DFT results

InAl2P2As [P3m1], (10-10) biaxial strain, ε∥ = +4.5%, ε⊥ = 0; B1WC; calculated band gap 1.19 eV
ordered Hg0.25Mg0.75S0.75Se0.25 [R3m]; DFT-r2SCAN; lowest optical phonon at the zone centre (negative if imaginary) 27.27 cm⁻¹; mean electronic relative permittivity 4.843; long-wavelength refractive index (mean over directions) 2.201
HfRuI6 [P-31m], +0.75% biaxial strain in the (0001) plane; PET-MAD-S 1.6+D3(BJ) (machine-learned potential); energy relative to the unstrained cell 0.392 meV/atom; mean in-plane stress, positive in tension 0.229 GPa
ordered Sn0.5Si0.5O2 [P6_3]; DFT-PBEsol; calculated band gap 3.07 eV
VZrCrRu [P4mm]; DFT-r2SCAN (remark: doubtful); density 8.076 g/cm³; mean distance to the nearest neighbour 2.656 Å; lattice constant a 3.095 Å; lattice constant c 6.338 Å; mean distance from the V site to its 8 nearest neighbours 2.617 Å
AlB3Sb4 [R3m]; DFT-PBEsol (remark: without LO-TO splitting); top optical phonon 587 cm-1
Sb2S2Te [R-3m], (0001) biaxial strain, ε∥ = +1.5%, ε⊥ = 0; HSE06+D3(BJ); calculated band gap 1.14 eV
HfVP [P-62m]; HISS; net moment 0.49 μB/atom